When a substitutional As impurity at the Al site (As_Al) in α-Al2O3 (R-3c, no. 167) (charge -1, spin 1/2, about C3 symmetry, nucleus: Al with 6 O at 1.79 to 1.99 Å, 3.94 Å from the atom with the most spin, mean of 3 alike) is calculated with r2SCAN on HSE06 geometries, the aluminum-27 nuclear quadrupole coupling eQV_zz/h is -5.34 MHz and the atomic spin population (Voronoi partitioning) is 0.001 electrons.